Calculated properties

With r2SCAN, we obtain for the Cl_Si substitutional defect at the (103) symmetric [010]-tilt grain boundary in C11b MoSi2 (0.99 nm² per solute atom) (remark: not checked against measurements) a segregation energy at the most stable site, relative to a substitutional site in bulk MoSi2 (negative = favorable segregation) of -1.42 eV.
With RPBE, we obtain for B in place of Si at the MoSi2(110) (tetragonal) / TiN(111) (Ti-terminated) coincidence interface (one impurity atom per 0.71 nm², near-coincidence match of 4:9 surface cells, in-plane rotation 0.1°, misfit accommodated by straining TiN 0.9% and 0.6%) (remark: not checked against measurements; an idealized interface, with no sites tried inside the TiN) a segregation energy at the most stable site, relative to a substitutional site in bulk MoSi2 (negative = favorable segregation) of -0.87 eV.